First-principles data

r2SCAN+U, with HSE06's ε∞ gives Rb$_2$NaMnF$_6$ in I4/mmm a maximum zone-center phonon frequency with LO-TO splitting of 614 cm-1 and a Δn(0) of 0.02.

r2SCAN, with PBEsol+U's ε∞ gives MnPdO$_4$ in P2$_1$/c a maximum zone-center phonon frequency with LO-TO splitting of 741 cm-1 and a Δn(0) of 0.56.

r2SCAN+U, with HSE06's ε∞ predicts that Zn$_3$MnFe$_8$O$_{16}$ in P$\bar{4}$m2 has a maximum zone-center phonon frequency with LO-TO splitting of 657 cm-1.

r2SCAN+U, with HSE06's ε∞ gives CuGa2O4 in I41/amd a maximum zone-center phonon frequency with LO-TO splitting of 700 cm-1.

r2SCAN+U, with HSE06's ε∞ predicts that double perovskite WMnBa2O6 in Fm-3m, no. 225 has a maximum zone-center phonon frequency with LO-TO splitting of 815 cm-1 and a highest principal index of refraction of 2.09.

r2SCAN+U, with HSE06's ε∞ gives SrMnGe$_2$O$_6$ in C2/c a maximum zone-center phonon frequency with LO-TO splitting of 863 cm-1.

r2SCAN+U, with HSE06's ε∞ gives ordered inverse spinel Mn$_2$TiO$_4$ a maximum zone-center phonon frequency with LO-TO splitting of 704 cm-1 and a highest principal index of refraction of 2.14.

r2SCAN+U, with PBEsol+U's ε∞ predicts that Ca$_3$Ti$_5$O$_{12}$ in R$\bar{3}$c has a maximum zone-center phonon frequency with LO-TO splitting of 839 cm-1 and a highest principal index of refraction of 2.09.

r2SCAN+U, with HSE06's ε∞ predicts that V3MoO6 in R3 has a maximum zone-center phonon frequency with LO-TO splitting of 697 cm-1 and a width of the range with a negative dielectric constant within the 770–1250 cm⁻¹ window of 0 cm-1.

r2SCAN, with HSE06's ε∞ predicts that α-Mn$_3$O$_4$ has a maximum zone-center phonon frequency with LO-TO splitting of 708 cm-1 and a Δn(0) of 0.0758.

r2SCAN+U, with HSE06's ε∞ gives SrV$_3$O$_7$ in Pmmn a maximum zone-center phonon frequency with LO-TO splitting of 1067 cm-1 and a Δn(0) of 0.494.

r2SCAN, with HSE06's ε∞ gives SrRu$_2$O$_6$ in P$\bar{3}$1m a maximum zone-center phonon frequency with LO-TO splitting of 709 cm-1 and a Δn(0) of 1.70.

r2SCAN, with HSE06's ε∞ predicts that orthorhombic GdScO$_3$ has a maximum zone-center phonon frequency with LO-TO splitting of 697 cm-1 and a Δn(0) of 0.689.

r2SCAN+U, with HSE06's ε∞ gives MgMnCr$_4$O$_8$ in F$\bar{4}$3m a maximum zone-center phonon frequency with LO-TO splitting of 721 cm-1.

r2SCAN+U, with HSE06's ε∞ predicts that La$_3$Mo$_2$O$_{10}$ in P1 has a maximum zone-center phonon frequency with LO-TO splitting of 856 cm-1 and a highest principal index of refraction of 2.16.

r2SCAN, with PBEsol+U's ε∞ predicts that Mg$_3$MnTe$_4$ in P$\bar{4}$m2 has a maximum zone-center phonon frequency with LO-TO splitting of 288 cm-1.